Simulation summary

## gas-phase dissociation MgCp(SiMe3)⁺ → Mg(SiMe3)⁺ + Cp
ωB97M-V//ωB97X-D3(BJ) results
remark: not checked against measurements
dissociation energy at 0 K: 1.96 eV

## gas-phase dissociation MgCp(vinyl)⁻ → MgCp + C2H3⁻
ωB97M-V//ωB97X-D3(BJ) results
remark: not checked against measurements; the ion is at best metastable
dissociation energy at 0 K: 2.35 eV

## gas-phase dissociation TiH(iPr)3⁻ → TiH(iPr)2⁻ (rearranged) + iPr
ωB97M-V//ωB97X-D3(BJ) results
remark: not checked against measurements
dissociation energy at 0 K: 2.62 eV

## gas-phase dissociation Hf(NMe2)(OMe)⁺ → Hf(OMe) + NMe2⁺ (rearranged)
ωB97M-V//ωB97X-D3(BJ) results
remark: not checked against measurements
dissociation energy at 0 K: 3.55 eV

## the gas-phase dissociation Ni(allyl)(hfac)⁺ (rearranged) → Ni(hfac) + allyl⁺, hfac: hexafluoroacetylacetonato
ωB97M-V//ωB97X-D3(BJ) results
remark: not checked against measurements
dissociation energy at 0 K: 2.18 eV

## loss of NiPr2 from gas-phase WCl5(NiPr2)⁺ to form WCl5⁺
ωB97M-V//ωB97X-D3(BJ) results
remark: not checked against measurements; the ion is at best metastable
dissociation energy at 0 K: 1.98 eV

## gas-phase dissociation CH2NMe2⁺ → NMe2⁺ (rearranged) + CH2, parent molecule: dimethylaminomethyl radical
ωB97M-V//ωB97X-D3(BJ) results
remark: not checked against measurements
dissociation energy at 0 K: 4.37 eV

## gas-phase dissociation CrO2(OH)(OtBu)⁺ → CrO2(OtBu)⁺ + OH
ωB97M-V//ωB97X-D3(BJ) results
remark: not checked against measurements; the double hybrid and the other functionals disagree; the ion is at best metastable
dissociation energy at 0 K: 3.12 eV

## CO neutral loss (Cr(C2H4)(CO)4⁻ → Cr(C2H4)(CO)3⁻, gas phase)
ωB97M-V//ωB97X-D3(BJ) results
remark: not checked against measurements; the double hybrid and the other functionals disagree
dissociation energy at 0 K: 1.42 eV

## the gas-phase dissociation MgCp(OtBu)⁻ → Mg(OtBu)⁻ + Cp
ωB97M-V//ωB97X-D3(BJ) results
remark: not checked against measurements; the ion is at best metastable
dissociation energy at 0 K: 2.23 eV

## the gas-phase dissociation MnEt(CO)4⁺ → Mn(CO)4 + C2H5⁺
ωB97M-V//ωB97X-D3(BJ) results
remark: not checked against measurements; far from the other functionals; the double hybrid and the other functionals disagree; a ground state's spin is unsure
dissociation energy at 0 K: 3.22 eV

## gas-phase dissociation SbH2(NMe2)⁺ → SbH2 + NMe2⁺ (rearranged)
ωB97M-V//ωB97X-D3(BJ) results
remark: not checked against measurements
dissociation energy at 0 K: 0.18 eV

## gas-phase dissociation NbF5(NMe3)⁺ (in loosely held pieces) → NbF4(NMe3)⁺ + F
ωB97M-V//ωB97X-D3(BJ) results
remark: not checked against measurements
dissociation energy at 0 K: 3.48 eV

## gas-phase dissociation P(NH2)(OtBu)2⁻ (in loosely held pieces) → P(NH2)(OtBu)⁻ + OtBu
ωB97M-V//ωB97X-D3(BJ) results
remark: not checked against measurements; the ion is at best metastable
dissociation energy at 0 K: 3.13 eV

## gas-phase dissociation Ti(OMe)4(OMe2)⁺ → Ti(OMe)3(OMe2) + OCH3⁺ (rearranged)
ωB97M-V//ωB97X-D3(BJ) results
remark: not checked against measurements
dissociation energy at 0 K: 2.79 eV

## gas-phase dissociation AlCl2(iPr-amd)⁺ → AlCl(iPr-amd) + Cl⁺, iPr-amd: N,N'-diisopropylacetamidinato
ωB97M-V//ωB97X-D3(BJ) results
remark: not checked against measurements
dissociation energy at 0 K: 10.43 eV